compound	space group	system	functional	remark	result
Sc3AgN (scandium silver nitride)	I4/mcm, no. 140	(001) surface plane, Sc2N termination above ScAg	r2SCAN	-	work function φ 3.18 eV
Sc<sub>3</sub>GaO<sub>6</sub>	R-3	oxygen vacancy defect, on the 18f position with (x, y, z) = (0.03, 0.21, 0.4)	HSE06	-	transition level ε(2+/1+) measured from the VBM 3.53 eV; transition level ε(2+/1+) measured down from the CBM 2.73 eV; transition level ε(1+/0) measured from the VBM 3.69 eV; transition level ε(1+/0) measured down from the CBM 2.57 eV
BaGeOF<sub>4</sub>	Pbcm	nitrogen at the oxygen position	r2SCAN with HSE06 band edges	-	spectral width of the emission at T = 300 K (e⁻ capture, initial q = 0) 0.75 eV
h-BN	-	nitrogen antisite on the boron site	PBE0	the host may rearrange around N_B(-1)	transition level ε(0/1−) measured from the VBM 5.60 eV